First-principles data

* V₂RhAg₂Se₆ [No. 2]: r2SCAN meta-GGA volume 22.8 Å³/atom
* ThNF [No. 166], C substituting for N, in the growth limit that most favours this defect: r2SCAN with HSE06 band edges formation energy with Fermi level in mid gap 0.83 eV
* OsScCa₂O₆ [No. 14]: r2SCAN meta-GGA field gradient Vzz (Os) -2.14 ×10²¹ V/m², field gradient's asymmetry (Os) 0.35, quadrupole coupling size (Os) 44.5 MHz, highest NQR line (Os) 22.7 MHz
* Ga₂PdLaSi [No. 44]: r2SCAN meta-GGA universal anisotropy index 0.12
* Ga₉Ir₂Sr₃ [No. 71], 193Ir Mössbauer effect: r2SCAN meta-GGA quadrupole splitting (Ir) 2.91 mm/s, field gradient Vzz (Ir) 18.5 ×10²¹ V/m², field gradient's asymmetry (Ir) 0.31
* HgCaBaCl₆ [No. 163]: r2SCAN+rVV10 field gradient Vzz (Hg) -0.45 ×10²¹ V/m², field gradient's asymmetry (Hg) 0.00, quadrupole coupling size (Hg) 4.20 MHz, highest NQR line (Hg) 2.10 MHz
* C14 Al₂Hf, hole transport: HSE06 + spin-orbit coupling Seebeck coefficient at 600 K (doping 1e+18 per cm³) -2 μV/K, Seebeck coefficient at 600 K (doping 1e+19 per cm³) -2 μV/K, Seebeck coefficient at 600 K (doping 1e+20 per cm³) 3 μV/K
* NaCl-type NpN: r2SCAN meta-GGA site moments (Np) 3.18 μB, site moments (N) -0.18 μB; vs experiment: ordered moment 1.4 μB (for Np)
* La₂CN₃Cl [No. 65], 600 K: r2SCAN meta-GGA lattice thermal conductivity within one 100 nm grain (a) 1.3 W/(m K), lattice thermal conductivity within one 100 nm grain (b) 1.6 W/(m K), lattice thermal conductivity within one 100 nm grain (c) 3.0 W/(m K)
* AuAgPt₂Ba₆ [No. 146]: r2SCAN meta-GGA field gradient Vzz (Au) -3.56 ×10²¹ V/m², field gradient's asymmetry (Au) 0.00, quadrupole coupling size (Au) 47.1 MHz, highest NQR line (Au) 23.6 MHz
* AgBa₂Si [No. 160]: r2SCAN+rVV10 net magnetic moment 0.00 μB/atom
* Sc2Pd9Au [P4/mmm], 197Au Mössbauer spectrum: r2SCAN meta-GGA quadrupole splitting (Au) 0.17 mm/s, field gradient Vzz (Au) 1.59 ×10²¹ V/m², field gradient's asymmetry (Au) 0.00
* Fe₂VTa₃ [No. 123]: r2SCAN + spin-orbit coupling orbital moments (spins along c, V) -0.127 μB, orbital moments (spins along c, Fe) 0.035 μB, orbital moments (spins along a, V) -0.089 μB
* MgSe₂O₅ [No. 60], vanadium substituting for Mg: r2SCAN with HSE06 band edges transition level above valence band (+2/+1) 0.94 eV, transition level below conduction band (+2/+1) 3.45 eV, transition level above valence band (+1/0) 2.73 eV, transition level below conduction band (+1/0) 1.67 eV, transition level above valence band (0/-2) 3.41 eV, transition level below conduction band (0/-2) 0.99 eV
* Pd₉NiTa₂ [No. 123]: r2SCAN + spin-orbit coupling magnetic anisotropy constant -0.33 MJ/m³, magnetic anisotropy energy -0.36 meV per magnetic atom
* C [No. 227], As on a lattice site next to As on a lattice site: HSE06 hybrid DFT net spin moment (charge +1) 1 μB
* Y3Mg3PdGa2 [P-62m], neutral Y vacancy, Y-rich: r2SCAN meta-GGA (remark: ends as Mg on Y's site beside a vacancy of Mg) formation energy 3.17 eV
* Ir₃Co [No. 12]: r2SCAN + spin-orbit coupling orbital moments (spins along [0.33 0 1], Co) 0.068 μB, orbital moments (spins along [1 0 −0.96], Co) 0.066 μB
* IrSrO₃ [No. 167]: r2SCAN meta-GGA sizes of spin moments (with spin-orbit coupling, Ir) 0.27 μB
* Al₆ZnAu₂ [No. 71], 197Au Mössbauer effect: r2SCAN meta-GGA quadrupole splitting (Au) -0.03 mm/s
* Co₅ZrB₂ [No. 71]: r2SCAN + spin-orbit coupling magnetic anisotropy constant 0.65 MJ/m³, magnetic anisotropy energy 0.069 meV per magnetic atom, magnetic anisotropy field 2.0 T, magnetic hardness parameter 1.09, bound on the energy product 139 kJ/m³
* PdLaAs [No. 194], electrons in the conduction band: HSE06 + spin-orbit coupling Seebeck coefficient at 600 K (doping 1e+18 per cm³) -2 μV/K, Seebeck coefficient at 600 K (doping 1e+19 per cm³) -3 μV/K
* SrIr2CuGa4 [R-3m]: r2SCAN meta-GGA field gradient Vzz (Ir) 6.27 ×10²¹ V/m², field gradient's asymmetry (Ir) 0.00
* Al₂Pt₂Ca [No. 139]: r2SCAN meta-GGA field gradient Vzz (Pt) -17.8 ×10²¹ V/m², field gradient's asymmetry (Pt) 0.00